Calculated properties

We ran HSE06 hybrid DFT on Al2Ga2SnSb2Te (C2) and found that its energy of mixing from Ga4SnSb2Te and Al4SnSb2Te in the I-42m structure is 0.721 meV/atom.